Computed values

Ba1 P1 Pt2 [I4₁/amd, No. 141] / r2SCAN+D3(BJ)-ATM / near-Fermi-level density of states (DOS, window half-width ≈ 0.4 eV) 0.340 states/eV per atom
Hf4 Se10 Ta1 [P-1, No. 2], La substituting for Hf (site 1 of 2), 1-in-8 replacement / r2SCAN+D3(BJ) / near-Fermi-level density of states (DOS, window half-width ≈ 0.4 eV) 0.218 states/eV per atom